Simulation summary

Crystal  Symmetry  Case  Method  Remark  Result
Bi1 O2 Sr2 Te3 Y1  Cm, no. 8  -1.2% biaxial strain in the (001) plane  PET-MAD-S 1.6 (machine-learned potential)  -  strain energy Es 2.102 meV/atom; mean biaxial stress (tension positive) -1.010 GPa
Br6 Cd1 K2 Sn1  R3, no. 146  -  GGA-PBEsol  -  Debye temperature derived from elastic moduli 136.3 K
Sr2V3O8  C2/m  -  r²SCAN  -  maximum local spin moment 1.043 μ_B
Au3AlSbBi  P21/m  -  rMS-RPBEl  doubtful: it includes the strain energy of another functional's geometry  ΔEf -0.17 eV atom⁻¹
antifluorite Be2Si  -  -  HSEsol  -  calculated energy band gap 0.00 eV
inverse spinel dimagnesium titanate  Imma, no. 74  -1.5% biaxial strain in the (001) plane  B3LYP  -  calculated energy band gap 4.47 eV
Ca3 Ga3 Ge2 Pd1  P-62m, no. 189  +1% biaxial strain in the (0001) plane  v2-sregTM  -  mean density of states in a window of roughly ±0.2 eV centred on EF 0.314 states/eV per atom
Al1 Fe2 Ga1 Rh2 Ti2  P-4m2, no. 115  -  MACE-MPA-0 (machine-learned potential)  -  polycrystalline shear modulus in the Voigt-Reuss-Hill approximation 92.00 GPa; isotropic Young's modulus in the Voigt–Reuss–Hill (VRH) scheme 238.5 GPa; C11 326.8 GPa; C12 114.9 GPa; C13 145.8 GPa; C33 290.8 GPa